Simulation summary

At the DFT-r2SCAN level, YZn12 (I4/mmm) shows a rms displacement along one axis at 0 K (Y) of 0.038 Å and a rms displacement along one axis at 0 K (Zn) of 0.048 Å.

According to r2SCAN+rVV10, AlCuP<sub>2</sub>Se<sub>6</sub> (R3) (T/K = 300) has a lattice thermal conductivity (a) of 2.6 W/(m K), a lattice thermal conductivity (b) of 2.6 W/(m K) and a lattice thermal conductivity (c) of 0.66 W/(m K).

At the r2SCAN and HSE06 level, yttrium aluminum iridium oxide (YAlIrO<sub>6</sub>) (P-31c) shows an electronic permittivity of 5.65, an ionic permittivity of 12.8, a refractive index of 2.38, a birefringence of 0.229, a reflectance below the gap of 0.166 and an electronic polarisability of 15.3 Å³ per formula unit.

At the r2SCAN with spin–orbit coupling level, holes in 1T-TiS2 (P-3m1) (remark: The undoped crystal's own electrons and holes change the coefficient by 10 μV/K or more up to 10¹⁹ per cm³ at 300 K, up to 10²⁰ at 600 K and up to 10²⁰ at 900 K, and the second set's often at heavier doping and lower temperature too. Those values hang on the gap, and on giving electrons and holes the same relaxation time. r2SCAN usually makes a gap too narrow. HSE06 gives these bands a gap of 0.57 eV) shows a Seebeck coefficient at 600 K (doping 1e+18 per cm³) of 71 μV/K, a Seebeck coefficient at 600 K (doping 1e+19 per cm³) of 100 μV/K, a Seebeck coefficient at 600 K (doping 1e+20 per cm³) of 186 μV/K and a Seebeck coefficient at 600 K (doping 1e+21 per cm³) of 81 μV/K.

At the DFT-r2SCAN level, FLaO<sub>4</sub>Te (C2/m) shows a mean on site force constant (La) of 199 N/m, a mean on site force constant (Te) of 857 N/m, a mean on site force constant (O) of 227 N/m and a mean on site force constant (F) of 79 N/m.

According to DFT-HSE06, ZnInAsSe (R3m) has an electronic permittivity of 8.32, a refractive index of 2.88, a birefringence of 0.077, a reflectance below the gap of 0.235 and an electronic polarisability of 17.3 Å³ per formula unit.

At the r2SCAN with spin–orbit coupling level, electron carriers in AgGaSTe (Cc) shows a highest power factor over relaxation time (with a coefficient of at least 100 microvolt per K, 900 K) of 6.8 ×10¹⁰ W/(m K² s).

At the r2SCAN+U level, copper chromium fluoride (CuCrF<sub>5</sub>) (C2/c) (remark: without LO-TO splitting) shows a highest zone-center phonon of 655 cm-1.

At the r2SCAN with spin–orbit coupling level, electrons in BaSrMgBi2 (Cmc21) (remark: The undoped crystal's own electrons and holes change the coefficient by 10 μV/K or more up to 10¹⁹ per cm³ at 600 K and up to 10¹⁹ at 900 K, and the second set's often at heavier doping and lower temperature too. Those values hang on the gap, and on giving electrons and holes the same relaxation time. r2SCAN usually makes a gap too narrow. HSE06 gives these bands a gap of 0.32 eV) shows a highest power factor over relaxation time (with a coefficient of at least 100 microvolt per K, 600 K) of 9.3 ×10¹⁰ W/(m K² s) and a highest power factor over relaxation time (with a coefficient of at least 100 microvolt per K, 900 K) of 18 ×10¹⁰ W/(m K² s).

According to r2SCAN+rVV10 and r2SCAN, bismuth gallium telluride (BiGaTe) (Pm) (remark: signs depend on the cell's orientation) has a piezoelectric stress coefficient (e11) of -0.06 C/m², a piezoelectric stress coefficient (e12) of 0.10 C/m², a piezoelectric stress coefficient (e13) of 0.01 C/m², a piezoelectric stress coefficient (e15) of 0.07 C/m², a piezoelectric stress coefficient (e24) of 0.13 C/m² and a piezoelectric stress coefficient (e26) of 0.06 C/m².

According to r2SCAN with spin–orbit coupling, holes in CaZnAsF (P4/nmm) has a Seebeck coefficient at 900 K (doping 1e+18 per cm³) of 730 μV/K, a Seebeck coefficient at 900 K (doping 1e+19 per cm³) of 533 μV/K, a Seebeck coefficient at 900 K (doping 1e+20 per cm³) of 335 μV/K and a Seebeck coefficient at 900 K (doping 1e+21 per cm³) of 140 μV/K.

Experimentally, P2Te2O9 (Cc) has a formation enthalpy of -2264.4 kJ/mol (298 K). According to DFT-r2SCAN, P2Te2O9 (Cc) has a formation energy of -1.75 eV/atom.